- interfacial N dangling bond backed by three Ga, with H added, in Si$_{3}$N$_{4}$ on the polar faces of GaN, 1.1 Å deep in GaN, interface 2, N-face (000$\bar{1}$) GaN/Si$_{3}$N$_{4}$: HISS (remark: one site in one model; a lower structure may be missing; not checked against measurements) ΔE(passivation) with H$_{2}$ molecules as the source or sink of atoms, for ε$_{F}$ at midgap in GaN (negative values exothermic) -2.46 eV
- an O vacancy with added H near the interface of Si4O5N2 on Si(001), 1.5 Å into the amorphous Si4O5N2 from interface 1: HSE06 (remark: one site in one model; the passivant doesn't stay bonded at the defect; not checked against measurements) passivation energy relative to H$_{2}$ molecules (negative if exothermic) with the Fermi level at Si midgap 0.29 eV